First-principles data

GeTiO3 (P4mm), at 12 GPa
functional: OFR2
remark: doubtful
electron effective mass m*: 0.96 m0

ordered GaP0.875Sb0.125 (I-42m), +1.6% biaxial (001) strain at constant perpendicular cell length
functional: PBEsol
electron effective mass m*: 0.10 m0

MgHgTe2 (Pmn21), -1.5% uniaxial strain along [010]
functional: vdW-DF2
electron effective mass m*: 0.06 m0

MgSiO3 (P21/c)
functional: r²SCAN
electron effective mass m*: 0.44 m0

ordered Sr0.5Ba0.5HfO3 (P4/mmm)
functional: rev-vdW-DF2
electron effective mass m*: 0.48 m0

TlLiHgTe2 (I-4m2)
functional: HSE06
remark: doubtful
electron effective mass m*: 0.46 m0

Mg2SnSe4 (I-42m)
functional: GLLB-SC
electron effective mass m*: 0.33 m0

LaTiNO2 (I212121)
functional: PBEsol
electron effective mass m*: 1.12 m0

Mg5PbSSe5 (R3)
functional: LDA
electron effective mass m*: 0.29 m0

ordered In0.2Ga0.8Sb (Cm)
functional: r²SCAN
remark: doubtful: the gap is so narrow that the bands may be inverted
electron effective mass m*: 0.02 m0

AlSnO3 (P-31m)
functional: PBEsol
electron effective mass m*: 0.31 m0

CuFeBr2I2 (P1)
functional: r2SCAN+rVV10
electron effective mass m*: 4.60 m0

Y2H2BrI3 (P-3m1), P-3m1 order with 20% unlike pairs
functional: r2SCAN+D3(BJ)
electron effective mass m*: 0.89 m0

MgZnPI (Pmm2)
functional: PBEsol
electron effective mass m*: 0.34 m0

YSb2O4Cl (P4/mmm)
functional: r²SCAN
electron effective mass m*: 0.28 m0

Ge5Si2 (R3m)
functional: PBEsol
remark: doubtful
electron effective mass m*: 0.04 m0

ordered Mg0.6Zn0.4S0.4Te0.6 (Imm2)
functional: BEEF-vdW
electron effective mass m*: 0.19 m0

Zn2Sb2O7 (C2/m)
functional: PBEsol
electron effective mass m*: 0.26 m0

SiI3At (Pmn21)
functional: r2SCAN+D3(BJ)
electron effective mass m*: 1.39 m0

C14H18Ag2Cl4N2 (C2/m), +3% biaxial strain in the (001) plane, other dimensions held
functional: r2SCAN+D3(BJ)
remark: doubtful
electron effective mass m*: 1.43 m0

AgAlS2 (Pna21), uniaxial [001] strain of +3%, laterally clamped
functional: HSE12s
electron effective mass m*: 0.24 m0

Y3ScO6 (R-3)
functional: PBEsol
electron effective mass m*: 0.55 m0

BeZrIrAl (F-43m)
functional: mTASK
electron effective mass m*: 1.06 m0

OF2 (Pnma), at 8 gigapascals
functional: LDA
electron effective mass m*: 1.48 m0